Compound  Space group  Case  Method  Result
ScSeS  No. 2  -  r2SCAN  formation energy -1.70 eV atom⁻¹
CdGa2SiN4  No. 148  start: r²SCAN  GW (G₀W₀@r²SCAN)  theoretical band-gap energy 3.35 eV